Computed values

Calculations on the Al_Mo–Cl_Mo defect pair in Mo (molybdenum) [Im-3m, No. 229] (108-site supercell, pair separation 3.23 Å, lattice-site separation 3.15 Å, 2 common host neighbors) with DFT-r2SCAN yield a shortest Cl-Mo distance of 2.49 Å and a displacement of Cl off the lattice site of 0.46 Å.